Compound  System  Theory  Remark  Log10 of the equilibrium fractional coverage by the intact molecule, ignoring reactions (250 °C)
pristine W(110)  tris(tert-butoxy)(hydroxy)silane adsorbed on a full inhibitor layer of aniline (bound by aniline → C6H6N* + ½ H2; 2.7 per nm²), 10 Pa gas pressure, 1.48 nm² cell  transition-state theory on r²SCAN+rVV10  not checked against measurements; with estimated vibrations  -5.7